Simulation summary

Ti4VC2N3 in #160, substitutional As on the N site (site 3 of 3), 1 in 12 by DFT-HSE06 (remark: doubtful: it includes the strain energy of another functional's geometry) → substitution energy 3.86 eV
HgZn5S6 in #156, neutral Zn-site vacancy (site 1 of 5), 36-atom cell by DFT-r2SCAN → average nearest-neighbor outward relaxation at the defect site -0.012 Å, maximum change in position of a host atom 0.092 Å
Cd4Al3GaAs4S4 in #160 by SevenNet-0 (machine-learned potential) → VRH shear modulus G 18.31 GPa, polycrystalline Young's modulus (Hill) 49.41 GPa, C11 79.60 GPa, C12 35.89 GPa, C13 39.38 GPa, C33 110.4 GPa
In2HfSiO7 in Cm, Pb substituting for In, 1 in 6 by DFT-HSE06 → substitution energy 2.51 eV
InAu2Sb in Pmmn by DFT-PBEsol → calculated band gap 0.00 eV
Ge4Bi3InTe10 in Pm by rMS-RPBEl → D(E) averaged from about 0.4 eV below to about 0.4 eV above EF 0.232 states/eV per atom
Tl2ZnSnSe4 in #121 by DFT-PBEsol → frequency of the lowest Γ-point optical mode (negative values denote imaginary frequencies) 21.21 1/cm
Zr3GeO8 in #121, substitutional Re on the Zr site (4-fold site), 1 in 12 by DFT (LDA) → calculated max. energy gap near EF 2.395 eV, calculated energy gap between occupied and unoccupied states 0.000 eV
NbVO5 in #62, substitutional Ir on the Nb site, 1 in 4 by optB88-vdW (remark: doubtful: the moment doesn't fit the electron count, so bands are partly filled on this k-mesh) → calculated max. energy gap near EF 0.804 eV, calculated energy gap between occupied and unoccupied states 0.000 eV
LaYSc6 in #187, substitutional Zr on the Sc site (site 2 of 2), 5.56% Zr by DFT (LDA) → D(E) averaged from about 0.4 eV below to about 0.4 eV above EF 1.714 states/eV per atom
(1 0 0)-oriented BaSrCdPBi surface in #36, 9.2 Å film by DFT-PBEsol → surface energy per unit area 0.68 J/m²
CaPd4Ge2 in #136 by DFT-PBEsol → C33 187.9 GPa, C44 56.97 GPa, Poisson's ratio νH in the Hill approximation 0.361, polycrystalline longitudinal sound velocity 4.734 km/s, transverse sound velocity vt of the polycrystalline aggregate 2.207 km/s, elastic Debye temperature θD 288.9 K
In2GaAl5N8 in #8, substitutional Ge on the In site (site 1 of 2), 1 in 4 by DFT-r2SCAN → unit-cell parameter a 11.79 Å, lattice parameter b 3.202 Å, lattice parameter c 11.11 Å, average distance from the dopant site to its 4 nearest neighbors 1.889 Å, relative change in volume per atom -1.374 %
Hf6N2O in P-31m, Se substituting for N, 1 in 6 by optB88-vdW → D(E) averaged from about 0.4 eV below to about 0.4 eV above EF 0.627 states/eV per atom
USb2O6 in #12, isolated sheet, 1 layer by r²SCAN+D4 → ionisation energy 6.62 eV
Hf2CoNi2Si4 in #156, neutral Hf-site vacancy (next to 3 Co), 36-atom cell by DFT-r2SCAN → average nearest-neighbor outward relaxation at the defect site -0.118 Å, maximum change in position of a host atom 0.146 Å
CuInSnTeSe3 in P1 by DFT-HSE06 → ρ 5.490 g/cm³, mean nearest-neighbour (NN) spacing 2.527 Å, unit-cell parameter a 5.843 Å, lattice parameter b 5.816 Å, lattice parameter c 7.074 Å, average nearest-neighbor distance around Te (CN = 3) 2.719 Å
K2RbAg3O6 in P2/m by r²SCAN-L → directionally averaged hole effective mass (harmonic mean) 1.785 m₀, excess enthalpy over a mechanical mixture of Pmmm RbAgO2 and Pmmm KAgO2 2.456 meV/atom
Sr2CoO2Cl2 in #139, neutral Cl-site vacancy, 35-atom cell by DFT-HSE06 (remark: doubtful: the run may have ended in a false, metastable or unconverged electronic or spin state) → D(E) averaged from about 0.4 eV below to about 0.4 eV above EF 0.044 states/eV per atom, spin polarization around the Fermi energy 10.24 %, total spin magnetic moment of the cell 16 μB, highest spin moment of any atom 2.687 μB
(1 1 0)-oriented VFeGa surface in #107, 6.0 Å film by DFT-PBEsol → vacuum work function 4.75 eV
(1 1 0)-oriented Nb2CrMn surface in #225, 6.5 Å film by MGGAC → vacuum work function 4.59 eV
BaCaSi in Pnma, (010) surface, 10.0 Å film by MACE-MPA-0+D3(BJ) (machine-learned potential) → surface energy per unit area 0.72 J/m²
ordered CdSe0.75Te0.25 in #156, neutral native Cd interstitial, 48-atom cell by DFT-HSE06 → calculated max. energy gap near EF 0.596 eV, calculated energy gap between occupied and unoccupied states 0.252 eV
WMoGe2 in P-6m2 by DFT-r2SCAN → calculated band gap 0.00 eV
silver thioarsenate in #31, substitutional Zn on the As site, 1 in 4 by PET-OMat-S (machine-learned potential) → substitution energy 0.45 eV
YIr3AlB in #194 by BEEF-vdW → D(E) averaged from about 0.4 eV below to about 0.4 eV above EF 0.477 states/eV per atom, VRH shear modulus G 94.11 GPa, polycrystalline Young's modulus (Hill) 243.0 GPa, Poisson's ratio νH in the Hill approximation 0.291, polycrystalline longitudinal sound velocity 5.063 km/s, transverse sound velocity vt of the polycrystalline aggregate 2.748 km/s
TiIr2In in #123 by DFT (LDA) → D(E) averaged from about 0.4 eV below to about 0.4 eV above EF 0.480 states/eV per atom
Mg6CoSn2 in P-62m, Au substituting for Mg (13-fold site), 1 in 18 by DFT (LDA) (remark: doubtful: it includes the strain energy of another functional's geometry) → substitution energy -0.23 eV
ordered Mg0.2Zn0.8 in #12, neutral antisite Zn on the Mg sublattice, 30-atom cell by DFT-r2SCAN → D(E) averaged from about 0.4 eV below to about 0.4 eV above EF 0.289 states/eV per atom
FeCoPt2 in #8, neutral Pt-site vacancy (next to 4 Co, 3 Fe and 5 Pt), 36-atom cell by DFT-r2SCAN (remark: doubtful: this method may have relaxed the cell to another structure than the given one) → D(E) averaged from about 0.4 eV below to about 0.4 eV above EF 0.605 states/eV per atom, spin polarization around the Fermi energy -52.92 %, total spin magnetic moment of the cell 53.16 μB, highest spin moment of any atom 3.320 μB
WRh2Cu, slab model of the (100) surface, about 8 Å thick ({110} on the underlying tetragonal axes), with Ni for the outermost Cu by DFT-r2SCAN → vacuum work function 4.86 eV
ordered Mg0.5Zn0.5Pd in #139, neutral N interstitial, 32-atom cell by DFT-PBEsol → D(E) averaged from about 0.4 eV below to about 0.4 eV above EF 0.249 states/eV per atom